Simulation summary

BaThO3 (Pnma) by r²SCAN (remark: without LO-TO splitting) → highest-frequency Γ mode without LO–TO splitting 684 cm-1
ordered Na₀.₆₂₅Li₀.₃₇₅NbO₃ (No. 146) by r²SCAN → ε_inf 4.76, lowest zone-center optical phonon frequency 91 cm-1, highest zone-centre phonon wavenumber with the longitudinal-optical (LO) correction 909 cm-1, average frequency of the IR-active modes 181 cm-1